Within transition-state theory on optB88-vdW//r²SCAN+rVV10 (no better than guessing on published processes), the initial uptake of RuO4 after the inhibitor butylphosphonic acid (100 Pa; a full layer wherever it stays) on pristine Ru(0001) against a methylated amorphous SiO2 model of SiOCH bearing 2.8 Si-CH3 and 1.4 OH groups per nm² (precursor partial pressure 10 Pa) (remark: r2SCAN+rVV10 missed its lab check on sticking probabilities; first steps on ideal surfaces, not a film's selectivity; one patch of a glass that a learned potential made; the slab may have a lower form; this approach missed its lab check on selectivity; uptake on Ru(0001) may be too low; uptake on SiOCH may be too low) is found to have a log10 of the uptake rate on Ru(0001) over that on SiOCH (250 °C) of 1.3.